First-principles data

MoTa3S7Se (R3m), neutral antisite selenium on the tantalum sublattice (site 3 of 3), 36 atoms per supercell, pure elements as reference
functional: r2SCAN+D3(BJ)
ΔEf: 4.85 eV

InSc4GeC2 (P-6m2), neutral antisite indium on the scandium sublattice (site 1 of 2), 32 atoms per supercell, pure elements as reference
functional: optB88-vdW
remark: doubtful: it includes the strain energy of another functional's geometry
ΔEf: 2.77 eV

radium silver tin selenide RaAg2SnSe4 (I222), neutral missing radium atom, 32 atoms per supercell, pure elements as reference
functional: PBEsol
ΔEf: 5.37 eV

RbIn4 intermetallic (I4/mmm), neutral antisite indium on the rubidium sublattice, In-rich environment, 25 atoms per supercell
functional: GAM
remark: doubtful: it includes the strain energy of another functional's geometry
ΔEf: 1.48 eV

tin silicide SnSi5 (P3m1), neutral hydrogen at an interstitial site, Sn-rich environment, 36 atoms per supercell
functional: r2SCAN
ΔEf: 1.59 eV

In4Sn5 (I4/mmm), neutral Sn vacancy (next to 6 In and 6 Sn), 27-atom cell, In-rich
functional: r2SCAN+rVV10
ΔEf: 0.31 eV

MoTiSeTe3 (P3m1), neutral missing tellurium atom (site 2 of 6), 36 atoms per supercell, pure elements as reference
functional: rev-vdW-DF2
remark: doubtful: a reported test of magnetic order or of stability may not show what is said of it
ΔEf: 0.06 eV

La7Ir3 intermetallic (P63mc), neutral missing lanthanum atom (site 3 of 3), La-rich environment, 40 atoms per supercell
functional: PET-OMAD-S (machine-learned potential)
ΔEf: 1.60 eV